| Formula | Functional | Conduction band step from the bottom layer to the top layer [eV] |
|---|---|---|
| phosphorene on BiOBr | r2SCAN+rVV10 with HSE06 band edges | 1.004 |